BiTe2 (C2/m), atomically thin sheet, 2L by r2SCAN+D3(BJ) (remark: doubtful) → ionization potential 4.70 eV
Na3CoO2 (P4_2/mnm), (100) surface, slab thickness = 13.9 Å by r2SCAN+rVV10 → ionization potential 2.48 eV
FrLiZnPo2 (I-4m2), (100) surface, 6.8 Å film by HSE06 → ionization potential 4.28 eV
KHgS (C2/m), (001) surface, slab thickness = 14.2 Å by PBE0@PBE → ionization potential 3.85 eV
MgZrN2, (001)-cut slab, thickness ≈ 11 Å, indexed as {11-20} in the underlying hexagonal cell by HSE06 → ionization potential 4.17 eV
TlTaSe3 (Pnma), (001) surface, 14.7 Å film by AM05 → ionization potential 5.06 eV
cotunnite hafnium dioxide, (010) surface, slab thickness = 8.2 Å by PBEsol → ionization potential 7.06 eV
Pb2Sn4S3Se3 (P-3m1), (10-10) surface, slab thickness = 10.8 Å by r2SCAN → ionization potential 4.70 eV
YTaO4 (I41md), (110) surface, 7.3 Å film by PBEsol → ionization potential 7.12 eV
Mg3BN3 (P4/mmm), (110) surface, 4.4 Å film by HSE06 → ionization potential 4.79 eV
YAgS2 (P2/m), (100) surface, slab thickness = 13.0 Å by r2SCAN+SOC → ionization potential 5.12 eV
GeTe (R-3m), sheet, 1 layer by LDA → ionization potential 4.64 eV
BeZn3SeTe3 (Cm), (010) surface, slab thickness = 4.1 Å by vdW-DF3-opt1 → ionization potential 5.91 eV
indium trichloride, Y atom occupying an In lattice site (Y_In) in a sheet, 1 in every 8 substituted by HSE03 → ionization potential 9.05 eV
In3Ga3SSe5 (Cm), atomically thin sheet, 2L by rVV10 → ionization potential 5.71 eV
MgZrTiO5 (C2/m), (001) surface, slab thickness = 10.2 Å by HSE06 → ionization potential 6.72 eV
W2Mo3S9Se (Cm), atomically thin sheet, 1L by HSE06+D3(BJ) (remark: doubtful) → ionization potential 6.11 eV
delafossite ScCuO2 (R-3m), (11-20) surface, 4.8 Å film by LDA → ionization potential 4.40 eV
Ca3InN3 (Cmcm), (001) surface, slab thickness = 5.0 Å by HSE06 → ionization potential 3.99 eV
chalcopyrite BeGeAs2, (110) surface, slab thickness = 15.3 Å by PBEsol → ionization potential 4.96 eV
HfSSe (Cm), atomically thin sheet, 1L by LDA → ionization potential 5.94 eV
Li2ZnSiS4 (I-4), (100) surface, slab thickness = 8.3 Å by HISS → ionization potential 7.37 eV
calcium zirconium oxide (R-3), (0001) surface, slab thickness = 10.1 Å by PBEsol → ionization potential 4.34 eV
Cs2LuAgF6 (Fm-3m), (110) surface, slab thickness = 12.9 Å by HSE06 → ionization potential 7.11 eV
VPt3S4Se4 (Pm), sheet, 1 layer by r2SCAN+D3(BJ) (remark: doubtful) → ionization potential 5.67 eV
GaAl4P2Sb3 (Cm), (010) surface, slab thickness = 4.2 Å by r2SCAN → ionization potential 5.52 eV
Bi5SbS3Te6, sheet by HSE06 (remark: doubtful) → ionization potential 5.54 eV
gallium trifluoride, (10-10)-cut slab, approx. thickness 7 Å, Cl instead of the outermost F by PBEsol → ionization potential 8.71 eV
Cs3Rb2I5, (100)-cut slab, around 8 Å thick, {211} surface in the parent cubic setting, substitutional Na on the outermost Cs sites by HSE06 → ionization potential 6.47 eV
actinium oxybromide (P4/nmm), (100) surface, slab thickness = 8.5 Å by HSE06 → ionization potential 6.29 eV
strontium pyroniobate (C2/m), (110) surface, slab thickness = 5.6 Å by PBEsol → ionization potential 6.49 eV
MgCu2SiS4 (I-42m), (100) surface, slab thickness = 13.4 Å by LDA → ionization potential 5.78 eV